Calculated properties

Calculations on Cr4CN3 (P-6m2) with PBE yield a calculated density of 6.72 g/cm³, a formation energy with respect to competing phases of -1 meV per atom, an atomization energy per atom of 5.44 eV atom⁻¹ and a DOS at EF of 0.72 per eV per atom.
With r2SCAN+rVV10, we obtain for TlBeBr4 (P-3) a net spin moment of 0.00 μ_B/atom.
Calculations on Rb3As (P63/m) with HSE06 yield a calculated energy gap of 0.00 eV.
With r2SCAN+rVV10, we obtain for RbFe2P2 (I4/mmm) a net spin moment of 0.00 μ_B/atom.
With r2SCAN, we obtain for NaCrVO4 (Imma) a calculated density of 4.07 g/cm³, a formation energy with respect to competing phases of 95 meV per atom and an atomization energy per atom of 5.32 eV atom⁻¹.
Calculations on Er2HfO4Br2 (Ccce) with PBE (remark: 4f moments left out) yield a net spin moment of 0.00 μ_B/atom.
With r2SCAN+rVV10, we obtain for Ni4S3Br2 (R-3m) a calculated smallest direct gap of 1.38 eV.
With r2SCAN, we obtain for BaBeZnAs2 (P4/nmm) a net spin moment of 0.00 μ_B/atom.